DFT results

r2SCAN gives MoRh₄Zn₃ (P4/mmm, #123) a number of electrons in occupied 4d states per Mo atom of 5.1, a DOS-weighted average of E − E_F over occupied Mo 4d states of -3.85 eV, a number of electrons in occupied 4d states per Rh atom of 8.5, a DOS-weighted average of E − E_F over occupied Rh 4d states of -2.99 eV, a number of electrons in occupied 3d states per Zn atom of 10 and a DOS-weighted average of E − E_F over occupied Zn 3d states of -7.39 eV.

r2SCAN gives Hf6ZnGa2 (P-62m) a volume of 19.7 Å³/atom.

r2SCAN predicts that Y2Pt5B (Cm) has a plasma energy of 3.62 eV, a root-mean-square Fermi velocity of 6.52 ×10⁵ m/s, a product of resistivity and mean free path of 26.4 ×10⁻¹⁶ Ω m², a smallest principal plasma frequency of 2.90 eV, a ħω_p (max) of 3.98 eV and a resistivity × MFP along the best axis of 22.6 ×10⁻¹⁶ Ω m².

HSE06 gives CeF₆KRb (P-31c, #163) a computed direct band gap of 5.56 eV, a computed E_gap with SO coupling of 5.39 eV and a computed minimum vertical band gap in the presence of SOC of 5.39 eV.

r2SCAN gives BaCa4Au4 (P42/n) a formation energy per atom of -0.69 eV per atom.

r2SCAN+U shifted to the HSE06 gap predicts that RbFeTeO6 (P312) has a n(E ⊥ c) at 589 nm of 2.51 and a real part of the refractive index for E ∥ c at 589 nm of 2.10.

r2SCAN+rVV10 gives Cs₂PaPr₂S₆ (C2/m, #12) a conduction-band effective mass of 1.10 m₀.

r2SCAN gives Sc2CoIn (P4/mmm) a plasma energy of 4.03 eV, a root-mean-square Fermi velocity of 5.21 ×10⁵ m/s, a product of resistivity and mean free path of 16.9 ×10⁻¹⁶ Ω m², a smallest principal plasma frequency of 3.15 eV, a ħω_p (max) of 4.40 eV and a resistivity × MFP along the best axis of 14.0 ×10⁻¹⁶ Ω m².

r2SCAN+rVV10 gives AgRb₃Se₆U₂ (C2/m, #12) a principal EFG component V_zz at the Ag site of 2.44 ×10²¹ V/m² and an EFG asymmetry parameter η at the Ag site of 0.45.

r2SCAN gives ordered Ta₀.₂₅Nb₀.₇₅C (Cmmm, #65) (remark: metallic, and in good metals electrons carry most of the heat) an electronic thermal conductivity LσT at room temperature (Wiedemann–Franz) of 30 W m-1 K-1, a Pugh's ductility index (B/G) of 1.45, a longitudinal speed of sound of 8.07 km s⁻¹, a transverse sound velocity of 4.83 km s⁻¹, an average speed of sound of 5.35 km s⁻¹, a Debye temperature θ_D of 711 K and a minimum lattice thermal conductivity of 2.0 W m-1 K-1.

r2SCAN gives As₂Cu₄Eu (R-3m, #166) a DOS-weighted average of E − E_F over occupied As 4s states of -11.76 eV, a number of electrons in occupied 4p states per As atom of 4.0 and a DOS-weighted average of E − E_F over occupied As 4p states of -3.87 eV.

r2SCAN predicts that Rh₁₅SnTi₄ (P4/mmm, #123) has an imaginary part of the interband dielectric function at 0.5 eV of 68, an imaginary part of the interband dielectric function at 0.75 eV of 50, an imaginary part of the interband dielectric function at 1 eV of 61, an imaginary part of the interband dielectric function at 1.25 eV of 52, an imaginary part of the interband dielectric function at 1.5 eV of 43 and an imaginary part of the interband dielectric function at 2 eV of 39.